Simulation summary

harmonic transition-state theory on RPBE//rev-vdW-DF2 run on surface reaction Al(CH3)3(ads) → Al(CH3)2(ads) + CH3(ads) on Al/Ni-terminated NiAl(110) with preadsorbed Ni at a coverage of 22.4 nm⁻², supercell area of 0.94 nm² (remark: an adsorbed state may be short-lived; the surface itself rearranges; the program warned about an electronic state; the layer rearranges into a lower form than its reference) finished: log10 of the backward rate constant in s⁻¹ (300 °C, per site at unit coverages) = 5.0
r2SCAN+rVV10 with HSE06 band edges run on α-GeSe (Pnma), Gd on Ge's site, with the pure elements as reservoirs (remark: not converged with the cell's size; the guest's 4f shell is frozen; not checked against measurements) finished: formation energy with Fermi level in mid gap = -3.81 eV, most stable charge with Fermi level in mid gap = 1 e
r²SCAN run on amorphous 1:1:2 indium-gallium-zinc oxide, In atom (bonded to 5 O; 2.72 Å from the defect) at interstitial H (charge -1; as a hydroxyl; nearest metals Zn at 2.5 Å, Zn at 2.6 Å, Zn at 2.6 Å, Zn at 2.6 Å and In at 2.7 Å) (remark: such values missed their lab check, which had only other elements; a learned potential made the glass; it may ionize in a larger cell; metals trap two of the electrons, and in HSE06 such forms are almost never as stable as charge +1; includes a lasting rearrangement of the glass) finished: quadrupole coupling C_Q of ¹¹⁵In = 250 MHz, field-gradient asymmetry η = 0.84
r2SCAN+rVV10//rev-vdW-DF2 run on the reaction 1/2 [ScBr3]2(g) + 5/2 SiH3CH3(g) → ScSi(s) + 3/2 SiBr2(g) + 5/2 H2(g) + 5/2 CH4(g) (remark: this method missed its lab check, putting depositions too far uphill) finished: electronic reaction energy = 3.14 eV, reaction free energy with each gas at 1 bar (200 °C) = 1.20 eV, reaction free energy with each gas at 1 bar (300 °C) = 0.81 eV, reaction free energy with each gas at 1 bar (400 °C) = 0.42 eV
r2SCAN+rVV10 run on Be-doped polar orthorhombic HfO2 (Pca2₁) with Be on 3.12% of cation sites and charge-compensating vacancies on 1.56% of O sites, in-plane lattice fixed to the polar phase's (001) plane at +2% biaxial strain, most stable orientation of this phase, one Hf31BeO63 special quasirandom structure (remark: not checked against measurements) finished: shortest edge of the pseudocubic cell = 4.966 Å, middle edge of the pseudocubic cell = 5.133 Å, longest edge of the pseudocubic cell = 5.336 Å
r²SCAN run on interstitial Cu at the Σ3 (111)[1-10] symmetric tilt grain boundary in rock-salt TiN, one segregated atom for every 0.70 nm² of boundary (remark: not checked against measurements) finished: segregation energy from an interstitial site in bulk TiN (negative if bound) (most stable site) = -0.16 eV
r2SCAN+rVV10 run on an α-In2Se3-type monolayer of AlInSSe2 (Se-Al-S-In-Se from the bottom), relaxed from a polar start, fourfold metal below and sixfold above (remark: not checked against measurements) finished: thickness between its outer atomic planes = 6.24 Å, height of the middle anion above the metals' mean = 0.261 Å, out-of-plane 2D polarization (positive upward) = -14.38 pC/m, electrostatic potential step (vacuum above minus below) = -1.624 V
ωB97M-V/SMD//B3LYP-D4 with no outer waters run on [Ba(C5H7O2)(H2O)7]⁺(aq), distorted capped square antiprismatic, singlet, ligand bound by 2 carbonyl O; ligand, in any protonation state: acetylacetonate finished: intrinsic atomic orbital charge on Ba = 1.82 e, intrinsic atomic orbital charge on the acetylacetonate ligand = -0.88 e, mean intrinsic atomic orbital charge per water ligand = 0.01 e, intrinsic atomic orbital charge on the most positive H = 0.424 e
r2SCAN+rVV10 on r2SCAN geometries run on Mo (Im-3m), cleavage along a (100) plane doped with Te at Mo sites, 1 Te per 4 primitive in-plane unit cells (planar density 2.52 × 10¹⁴ cm⁻²), electrically neutral cell, fracture plane between layers initially 1.58 Å apart (remark: not checked against measurements; r2SCAN probably overstates the clean faces' magnetism) finished: change in the rigid work of separation per Te atom (from the pure crystal's) = -3.60 eV, peak traction (in rigid separation, estimated at r2SCAN's peak opening) = 36.6 GPa, relative change in the peak traction (from the pure crystal's, estimated at r2SCAN's peak opening) = -17.9 %
r2SCAN+rVV10 run on amorphous-phase Zr2Al2O7, one H2 molecule, at one cell's bottleneck, in a ring of 2 Al, 3 Zr and 5 O atoms, centred 1.23 Å from the nearest atom of the undisturbed glass, closest contact H to O 1.71 Å, at the transition state (remark: a learned potential made the glass; bonds of the glass change; for the intact gas, which may also react with the glass; one of the path's saddles is unconfirmed, so the barrier may be too low; a lower path may be missing) finished: harmonic wavenumber of the guest with the glass held still (highest mode) = 4070 cm-1, harmonic wavenumber of the guest with the glass held still (2nd highest mode) = 1140 cm-1, harmonic wavenumber of the guest with the glass held still (3rd highest mode) = 930 cm-1, harmonic wavenumber of the guest with the glass held still (4th highest mode) = 690 cm-1, harmonic wavenumber of the guest with the glass held still (5th highest mode) = 470 cm-1
r2SCAN+rVV10 run on amorphous-phase TiO2, reaction Ti-O + CH3OH → Ti-OCH3 + H-O of one molecule with one Ti-O bond, product state, one 1.93 Å Ti–O bond chosen for a low-energy product, attacked Ti bonded to 5 O, leaving O bonded to 2 Ti at 155° to the reacting bond (remark: a learned potential made the glass; other bonds change too; the attacked bond doesn't fully break) finished: Bader charge of the attacked Ti = 2.34 e, Bader charge of the leaving O = -1.27 e, Bader charge of the molecule's O = -1.16 e, Bader charge of the transferred H = 0.66 e
LAK ΔSCF on r2SCAN geometries run on amorphous indium-gallium oxide (1:2 In:Ga), Ga atom (neighbours O at 1.82, 1.86 and 1.92 Å; H at 1.57 Å; nearest metal Ga at 3.06 Å; 1.57 Å from the defect) at an O vacancy holding one H (charge -1; as H on metal; the missing O was bonded to 1 In and 2 Ga; nearest metals Ga at 1.8 Å, In at 2.1 Å, Ga at 2.4 Å, In at 3.0 Å and Ga at 3.6 Å) (remark: not checked against measurements; a learned potential made the glass; it may ionize in a larger cell; metals trap two of the electrons, and in HSE06 such forms are almost never as stable as charge +1; without the cell's charged background, about 0.2 eV higher per unit of positive charge) finished: core-level Ga 2p binding-energy shift (relative to its element's mean in the defect-free film) = -0.21 eV